Calculated properties

[PBE0-D3(BJ)] gaseous VH4: V-H bond length (central atom to ligand) = 1.635 Å, intrinsic atomic orbital partial charge on the central vanadium = 1.09 e, atoms-in-molecules (AIM) charge of the central V atom = 1.66 e
[ωB97X-D3(BJ)] metathesis reaction VOCl₃ + BH₃ → VH(O)Cl₂ + BH₂Cl in the gas phase: V-H bond length in the first product (bond formed by the reaction) = 1.59 Å, V-H Mayer BO (bond formed, product 1) = 0.93, net atomic charge of V in the first product by Hirshfeld partitioning = 0.46 e